{"formula": "Si2H6* → 2 SiH3* step on TiSi2(111) (C54 phase, Si-terminated) at a precoverage of 1.7 C6H6 per nm²", "case": "1.82 nm² of surface per periodic cell", "xc": "RPBE//rev-vdW-DF2", "remark": "not checked against measurements; an adsorbed state may be short-lived; it may split as it lands", "ΔE of reaction with adsorbates at infinite separation [eV]": -0.17}
{"formula": "step in which adsorbed RuO(OH) and adsorbed H react to give adsorbed RuO and adsorbed H2O on Al/Ru-terminated RuAl(110)", "xc": "optB88-vdW//rev-vdW-DF2", "remark": "this method puts whole depositions too far uphill", "ΔE of reaction with adsorbates at infinite separation [eV]": 1.27}
{"formula": "dissociation of adsorbed CH3OH into adsorbed CH2OH and H on C2H5-precovered Ru(0001) (5.9 C2H5 per nm²)", "case": "1.02 nm² of surface per periodic cell", "xc": "RPBE//rev-vdW-DF2", "remark": "not checked against measurements", "ΔE of reaction with adsorbates at infinite separation [eV]": 0.85}
{"formula": "boron-doped amorphous silica (4 B per 15 Si, Si30B8O72 supercell)", "case": "reaction B-O + H2 → B-H + H-O of one molecule with one B-O bond, for one 1.37 Å B–O bond chosen for a low-energy transition state, attacked B bonded to 3 O, leaving O bonded to 1 B and 1 Si with a bond angle of 124°", "xc": "r²SCAN+rVV10", "remark": "this method missed its lab check on reaction energies; the glass is a bond-switching model", "ΔE_rxn (vs. free molecule + empty glass, negative = favourable) [eV]": 0.66}
{"formula": "surface reaction IrO(CH2CHCHCH2)_ads → IrO_ads + CH2CHCHCH2_ads over Ir(100)", "xc": "optB88-vdW//rev-vdW-DF2", "remark": "this method puts whole depositions too far uphill", "ΔE of reaction with adsorbates at infinite separation [eV]": -1.11}
{"formula": "CHCCHC(ads) → 2 CHC(ads) on Rh(100)", "xc": "RPBE//rev-vdW-DF2", "remark": "not checked against measurements", "ΔE of reaction with adsorbates at infinite separation [eV]": -0.23}
{"formula": "dissociation of adsorbed SiIOH into adsorbed OH and SiI on the Si-terminated Mo5Si3(110) surface", "xc": "optB88-vdW//rev-vdW-DF2", "remark": "not checked against measurements", "ΔE of reaction with adsorbates at infinite separation [eV]": 0.14}
{"formula": "(111)-oriented bixbyite Y2O3 with a clean surface", "case": "ligand transfer O* + SiF4 → O-SiF3* + F*, which hands F to a top Y atom (originally bonded to 5 O), simulation cell with a 1.94 nm² cross-section parallel to the surface", "xc": "HSE06-D3(BJ)//r²SCAN+rVV10", "remark": "not checked against measurements; the ligand ends on another atom", "energy change from the separated reactants to the product [eV]": -2.85}
{"formula": "the reaction SiBr3CH3* → SiBr2CH3* + Br* on Si-terminated HfSi(210) (axes b < c < a)", "xc": "optB88-vdW//rev-vdW-DF2", "remark": "not checked against measurements", "ΔE of reaction with adsorbates at infinite separation [eV]": -2.09}
{"formula": "glassy Hf2Si2O5N2", "case": "reaction Si-O + HBr → Si-Br + H-O of one molecule with one Si-O bond, for one 1.61 Å Si–O bond selected for low transition-state energy, attacked Si coordinated by 3 O and 1 N, leaving O by 2 Si, Si–O–Si angle 176°", "xc": "r²SCAN+rVV10", "remark": "this method missed its lab check on reaction energies; a learned potential made the glass; other bonds change too; the search is unsure in glasses with a metal; the attacked bond doesn't fully break", "ΔE_rxn (vs. free molecule + empty glass, negative = favourable) [eV]": 0.98}
{"formula": "the reaction SiHCH3* → CH3* + SiH* on Mo/Si-terminated tetragonal MoSi2(110)", "xc": "RPBE//rev-vdW-DF2", "remark": "not checked against measurements", "ΔE of reaction with adsorbates at infinite separation [eV]": 0.79}
{"formula": "*CH2CHCHCH2 → *CH2CHCHCH + *H on Ni2Al3(10-11) (Al-terminated)", "xc": "r²SCAN+rVV10//rev-vdW-DF2", "remark": "not checked against measurements", "ΔE of reaction with adsorbates at infinite separation [eV]": 0.48}
{"formula": "AlFI3* dissociation to AlI3* + F* on the (110) face of Al-terminated D0₂₃ (ZrAl3-type) ZrAl3", "xc": "rev-vdW-DF2", "remark": "this method puts whole depositions too far uphill", "ΔE of reaction with adsorbates at infinite separation [eV]": -0.78}
{"formula": "otherwise clean Si0.5Ge0.5(001)-2×1 with its in-plane lattice constant fixed to that of Si (strain −2.0%)", "case": "reaction SiHCl2* → SiHCl* + Cl* (decomposition of an adsorbed fragment; the group's Cl moves to a surface Si atom that is three or more bonds from its site, and its Si atom bonds to a surface Si atom that is two bonds from its site) at the two atoms of one dimer (Si-SiHCl2 and Si-H), cell cross-section 2.36 nm² parallel to the surface", "xc": "rev-vdW-DF2//r²SCAN+rVV10", "remark": "not checked against measurements; a state with two lone dangling bonds may have a lower, spin-polarized form; one random arrangement of the alloy", "energy change of the reaction [eV]": -0.29}
{"formula": "hydrogen loss from adsorbed CH2CHCH2 (CH2CHCH2* → CH2CHCH* + H*) on the Ni/Si-terminated NiSi(010) slab with bulk axes b < a < c", "xc": "RPBE//rev-vdW-DF2", "remark": "not checked against measurements", "ΔE of reaction with adsorbates at infinite separation [eV]": 0.17}
{"formula": "reaction cyclo[CH(Si)CHCHCHCH]* → (Cp)* + Si* on Co/Si-terminated CoSi2(110)", "xc": "RPBE//rev-vdW-DF2", "remark": "not checked against measurements", "ΔE of reaction with adsorbates at infinite separation [eV]": 0.32}